Calculated properties

DFT-r2SCAN gives the (001) surface of Ta5Nb6Pd [Immm] (20.6 Å film) a surface energy per unit area of 2.66 J m⁻².
DFT-PBEsol gives Mn3PtNi4 [C2/m] a V/N of 11.9 Å^3/atom.
DFT-PBEsol predicts that TiAu2Cu (110) [P4/mmm] (4.2 Å film) has a surface energy per unit area of 1.51 J m⁻².
DFT-PBEsol gives a neutral Cu antisite on the In site in Au7CuIn2Sb2 [C2/m] (24-atom cell) a mean density of states in a window of roughly ±0.4 eV centred on EF of 0.412 states/eV per atom.
DFT-r2SCAN predicts that CoPt2Ni3 (10-10) [P-3m1] (6.8 Å film) has a surface energy per unit area of 1.99 J m⁻².
DFT (LDA) gives the (110) surface of Cu2HgGeS2Te2 [Fmm2] (14.5 Å film) (remark: doubtful: the cells may differ in a second way, such as a distortion that only some of them made, so their differences needn't come from the stated change) a conduction band minimum below the vacuum level of 5.02 eV.
PET-OMat-S (machine-learned potential) predicts that Ca5Mg4Al [P4/mmm] has an E_form of -0.10 eV atom⁻¹.
DFT-HSE06 predicts that a neutral interstitial F atom in rubidium tellurate [I4/mmm] (35-atom cell) has a theoretical largest energy gap near the Fermi level of 2.499 eV, a theoretical HOMO-LUMO energy gap ΔEHL of 0.182 eV, a net spin magnetisation per cell of 1 μ_B and a largest atomic spin magnetic moment of 0.204 μ_B.
MACE-MPA-0+D3(BJ) (machine-learned potential) predicts that Li2ThBr6 [P-31m] has an E_form of -1.95 eV atom⁻¹.
DFT-PBEsol gives LaCrSe3 (010) [Pnma] (3.9 Å film) a surface energy per unit area of 0.59 J m⁻².
DFT-r2SCAN gives the (110) surface of Au5In2 [C2/c] (9.6 Å film) (remark: doubtful: the cells may differ in a second way, such as a distortion that only some of them made, so their differences needn't come from the stated change) an E_vac − EF of 4.64 eV.
OFR2 gives the (001) surface of WCr [Imma] (17.0 Å film) a theoretical band gap of 0.00 eV.
DFT-r2SCAN predicts that ordered RbAl0.5Ga0.5Se1.5S0.5 [P1] has an E_form of -1.27 eV atom⁻¹.
DFT-HSE06 predicts that the neutral Ga self-interstitial in ordered In2.5Ga0.5N2As [Cm] (24-atom cell, from the pure elements) (remark: doubtful: it includes the strain energy of another functional's geometry) has a formation enthalpy of 2.83 eV.
DFT-PBEsol gives HgSnS (11-20) [P3m1] (7.9 Å film) (remark: doubtful: the reference from which the result counts may be unsound) a surface energy per unit area of 0.23 J m⁻².
DFT-HSE06 predicts that Cr on the Si site in andalusite (Al2SiO5) (1 in 4) has a unit cell dimension a of 7.806 Å, a b-axis length of 7.981 Å, a cell parameter along the c axis of 5.592 Å, an average of the 4 shortest interatomic distances from the doping site of 1.768 Å and a lattice volume change on a per-atom basis of 1.922 %.